DFT results

Formula	Case	Method	Remark	Result
a Si vacancy near the interface of pseudomorphic Si0.5Ge0.5 on Si(001)	2.0 Å into the Si from interface 1, at a site bonded to 4 Si	HSE06	one site in one model; one charge is only metastable; a nearby site is lower; a lower state of another sort isn't counted; this method missed its lab check	(+2/+1) charge transition level above the VBM of Si0.5Ge0.5 -0.42 eV; E_CBM(Si0.5Ge0.5) − ε(+2/+1) 1.15 eV; (+2/+1) charge transition level above the Si VBM 0.10 eV; thermodynamic transition level (+2/+1), energy below the conduction band minimum of Si 1.03 eV; (+1/0) charge transition level above the VBM of Si0.5Ge0.5 -0.30 eV; E_CBM(Si0.5Ge0.5) − ε(+1/0) 1.03 eV
O vacancy with added N near the interface of SiO2 on Si0.5Ge0.5(001) strained to Si	0.3 Å into the Si0.5Ge0.5 from interface 1	TASK	one site in one model; one charge is only metastable; the same calculation in HSE06 missed its lab check	(0/-1) charge transition level above the VBM of Si0.5Ge0.5 -0.48 eV